Simulation summary

Compound & Symmetry & System & Theory & Remark & Result \\
\hline
amorphous In-Ga-Zn oxide (In:Ga:Zn = 10:1:1) & - & O atom (bonded to 3 In; 3.63 Å from the defect) at an O vacancy (charge +2; the missing O was bonded to 3 In; nearest metals In at 2.3 Å, In at 2.5 Å, In at 3.0 Å, In at 3.2 Å and In at 3.5 Å) & r²SCAN & not checked against measurements; a learned potential made the glass; without the cell's charged background, about 0.2 eV higher per unit of positive charge; with the core hole its sign may differ & initial-state O 1s binding-energy shift (relative to its element's mean in the defect-free film) 0.09 eV; initial-state O 1s binding-energy shift (relative to the same atom without the defect) 0.08 eV \\
SiGe (F-43m) at a substitutional Bi doping level of 7.3×10²⁰ cm⁻³ (Si-site dopant fraction x = 3.12%) & - & ordered alloy, periodic array of neutral dopants, at the undoped r2SCAN lattice, no spin-orbit coupling & r²SCAN & not checked against measurements & Fermi level above the conduction band edge (undoped host with as many electrons in jellium) 0.234 eV \\
coherent periodic TiO2/HfO2 multilayer in the anatase structure with (001)-oriented layers & - & 1 and 1 cation planes in turn, stress-free, space group C2, the ideal anatase cell's axes a ≤ b & PBEsol on r2SCAN+rVV10 geometries & not checked against measurements & mean Born effective charge of Hf along a 5.12 e; mean Born effective charge of Hf along b 5.12 e; mean Born effective charge of Hf along c 5.31 e; mean Born effective charge of Ti along a 6.20 e; mean Born effective charge of Ti along b 6.20 e; mean Born effective charge of Ti along c 5.14 e \\
alpha-aluminum(III) oxide & R-3c & oxygen-vacancy-assisted migration of oxygen-site fluorine, path: the lowest for long-range travel, charge +1 & HSE & not checked against measurements & migration barrier 4.69 eV \\
N-Ga3 dangling bond near the polar Al0.25Ga0.75N/SiO2 interfaces & - & 1.1 Å into the Al0.25Ga0.75N from interface 2, the N face, (000-1), of Al0.25Ga0.75N against SiO2 & TASK & one site in one model; shallow levels aren't counted; the defect moves or rebonds away from this site & stable charge with the Fermi level at the VBM of Al0.25Ga0.75N 1 e; stable charge with the Fermi level at the CBM of Al0.25Ga0.75N -1 e \\
single Ir adatom on bare W-terminated WC(0001) & - & - & transition-state theory on rev-vdW-DF2 with r2SCAN+rVV10's prefactor & the same calculation in r2SCAN+rVV10 missed its lab check on barriers & rate per path of hopping in the easiest direction (25 °C) 0.040 s⁻¹; rate per path of hopping in the easiest direction (100 °C) 24 s⁻¹; rate per path of hopping in the easiest direction (250 °C) 35000 s⁻¹; rate per path of hopping in the easiest direction (400 °C) 2e+06 s⁻¹ \\
GaF3(01-12) plus one GaF3 unit & - & reaction Ga* + 3 F* + 3 Hhfac(g) → Ga(hfac)3(g) + 3 HF(g) at the added Ga atom (originally bonded to 6 F), 2.01 nm² cell & rev-vdW-DF2//r2SCAN+rVV10 & r2SCAN+rVV10 missed its lab check on which materials etch & overall reaction energy per atom removed 0.96 eV \\
BiPdSe & P213 & r2SCAN structure & LAK & - & product ρλ of resistivity and mean free path (constant mean free path) 30.3 ×10⁻¹⁶ Ω m² \\
I atom transfer from adsorbed SiIOH to the Si-terminated Mo3Si(110) surface, leaving SiOH* & - & - & rev-vdW-DF2 & not checked against measurements & reaction energy (each species adsorbed separately) -0.10 eV \\
underdense amorphous InGaZnO4 of density 5.53 g/cm³ & - & In atom (bonded to 5 O; 3.45 Å from the defect) at interstitial H (charge -1; as H on metal; nearest metals In at 1.8 Å, In at 2.1 Å, Zn at 2.9 Å, In at 3.4 Å and In at 3.5 Å) & HSE06 on r2SCAN geometries & such values missed their lab check, which had only other elements; a learned potential made the glass; usually not the lowest form at this charge; the sign means little, as η is near 1 & quadrupole coupling C_Q of ¹¹⁵In 246 MHz \\
α-cristobalite SiO2(101) with a surface F concentration of 4.9 × 10¹⁴ atoms/cm² & - & etch step (*O)SiF3 + HF(g) → *OH + SiF4(g) (HF breaking the last Si-O back bond; once the site has reacted with 2 HF), 1.63 nm² cell & transition-state theory on r2SCAN+rVV10 & this method missed its lab check on barriers & log10 of the rate of crossing the barrier in s⁻¹ (from the gas at 1 Torr, per free site, 25 °C) -11.0; log10 of the rate of crossing the barrier in s⁻¹ (from the gas at 1 Torr, per free site, 250 °C) -5.4; log10 of the rate of crossing the barrier in s⁻¹ (from the gas at 1 Torr, per free site, 600 °C) -2.3; log10 of the rate constant of crossing the barrier in s⁻¹ (from the adsorbed state, 25 °C) -7.8; log10 of the rate constant of crossing the barrier in s⁻¹ (from the adsorbed state, 250 °C) 0.6; log10 of the rate constant of crossing the barrier in s⁻¹ (from the adsorbed state, 600 °C) 5.0 \\
gaseous SeI⁻ & - & singlet, anion of: selenium monoiodide & ωB97X-D3(BJ) & - & zero-point energy 0.016 eV; harmonic wavenumber 251 cm-1 \\
wurtzite GaN with 33.3% Lu on the cation sublattice & - & (0001) film at -2% biaxial strain, one quasi-random Ga32Lu16N48 cell & r²SCAN & the same calculation in r2SCAN+rVV10 missed its lab check & optical permittivity perpendicular to c 5.74; optical permittivity along c 5.90 \\
initially bare Al(111), after adsorbing 14.5 O per nm² & - & removal of one surface atom as AlO(g), 0.83 nm² cell & rev-vdW-DF2//r2SCAN+rVV10 & not checked against measurements; an upper bound & removal energy (at the easiest site found, with any ligands taken from the surface) 7.59 eV \\
4H-SiC & P63mc & N on C's site next to a vacancy of Si, 4H polytype, charge -1, spin 1, on the hexagonal site of C and the quasi-cubic site of Si, about Cs symmetry, nucleus: C with 3 Si at 1.82 to 1.84 Å, with the most spin, mean of 2 alike & r2SCAN on HSE06 geometries & in a test radical the isotropic part was over 25% off the all-electron value & isotropic ¹³C hyperfine coupling a 76.7 MHz; axial ¹³C hyperfine coupling b (A∥ = a + 2b) 24.8 MHz \\
reaction PO2I(g) + e⁻ → POI⁻(g) + O(g) & - & - & CCSD(T)//ωB97X-D3(BJ) & not checked against measurements & thermochemical threshold energy at 0 K 3.28 eV \\
rutile tin(IV) oxide & P42/mnm & fluorine atom occupying an oxygen lattice site (F_O) & r2SCAN with HSE06 band edges + a hydrogenic model with r2SCAN's band mass & the host's gap may be too narrow; this method missed its lab check & transition level above valence band (+1/0) 2.83 eV; transition level below conduction band (+1/0) 0.02 eV \\
Hf3Si2 & P4/mbm & r2SCAN structure & LAK + Boltzmann transport with a constant mean free path & the same calculation in r2SCAN missed its lab check; a component's sign depends on the scattering that is assumed & ordinary weak-field Hall coefficient at 295 K (negative if electron-like) (field along a) -0.160 ×10⁻¹⁰ m³/C; ordinary weak-field Hall coefficient at 295 K (negative if electron-like) (field along c) 2.21 ×10⁻¹⁰ m³/C; ordinary weak-field Hall coefficient at 295 K (negative if electron-like) (averaged over directions) 0.631 ×10⁻¹⁰ m³/C \\
isolated system of one neutral iodine atom and one neutral xenon atom & - & lowest electronic state found, classical scattering by the repulsive part of the potential, Xe striking I at rest, by laboratory energy & scalar-relativistic r2SCAN & not checked against measurements & nuclear stopping cross section (at 203 eV) 674 eV Å²; nuclear stopping cross section (at 610 eV) 1230 eV Å²; nuclear stopping cross section (at 2035 eV) 2240 eV Å²; nuclear stopping cross section (at 6104 eV) 3520 eV Å² \\
beta-trisilicon tetranitride & P63/m & phosphorus atom occupying a silicon lattice site complexed with an oxygen atom occupying a nitrogen lattice site (P_Si–O_N), charge 0, on the N site with 3 Si at 1.73 Å & r²SCAN & such values missed their lab check; the frozen core may make Si's shifts 10 to 20% too large & initial-state Si 2p binding-energy shift from the perfect crystal (mean over 3 atoms 2.8 Å from the defect's centre) 0.12 eV; initial-state Si 2p binding-energy shift from the perfect crystal (one atom 2.9 Å from the defect's centre) 0.14 eV; initial-state Si 2p binding-energy shift from the perfect crystal (mean over 2 atoms 3.3 Å from the defect's centre) -0.02 eV \\
bare Cu(111) vs. a-Ta2O5 (4.7 OH/nm²) & - & initial uptake of trichloro(cyclopentadienyl)hafnium with no inhibitor, precursor at 10 Pa & transition-state theory on rev-vdW-DF2//r2SCAN+rVV10 (no better than guessing on published processes) & this method missed its lab check on sticking probabilities; first steps on ideal surfaces, not a film's selectivity; one patch of a glass that a learned potential made; the limits are for a further step that takes 1 s or no time; the slab has a lower form; this approach missed its lab check on selectivity & lower limit of log10 of the uptake rate on Cu(111) over that on Ta2O5 (150 °C) -9.6; lower limit of log10 of the uptake rate on Cu(111) over that on Ta2O5 (250 °C) -11.2; lower limit of log10 of the uptake rate on Cu(111) over that on Ta2O5 (350 °C) -12.2; upper limit of log10 of the uptake rate on Cu(111) over that on Ta2O5 (150 °C) -0.1; upper limit of log10 of the uptake rate on Cu(111) over that on Ta2O5 (250 °C) -0.6; upper limit of log10 of the uptake rate on Cu(111) over that on Ta2O5 (350 °C) -1.2 \\
C* on hcp Ru(11-20), one adsorbate per cell & - & 80 Å² surface cell & PBEsol + Boltzmann transport & the same calculation in r2SCAN missed its lab check & diffuseness 1 - p of electron scattering (share of drift momentum lost, 0 if specular) 0.708; added resistivity times thickness per surface of a thick film (averaged over current directions) 5.48 μΩ cm nm; added resistivity times thickness per surface of a thick film (current along [0001]) 2.90 μΩ cm nm; added resistivity times thickness per surface of a thick film (current along [1-100]) 8.06 μΩ cm nm; diffuse-scattering cross-section per defect 7.3 Å²; rise in resistivity times thickness over the clean surface's, scaled to one defect per nm² 0.56 μΩ cm nm \\
gaseous ZnCl(OCH2CF3) & - & name: chloro(2,2,2-trifluoroethoxo)zinc & ωB97M-V//ωB97X-D3(BJ) & not checked against measurements & vertical ionization energy 10.71 eV; adiabatic ionization energy 10.25 eV; adiabatic electron affinity 1.11 eV; anion vertical detachment energy 2.62 eV \\
S diffusion in Cu (bulk) & - & - & GGA-PBEsol & the same calculation in r2SCAN missed its lab check & energy of the substitutional S above the most stable state of S there 0.00 eV; energy of the pair of substitutional S and a vacancy on Cu sites above the most stable state of S there 0.87 eV \\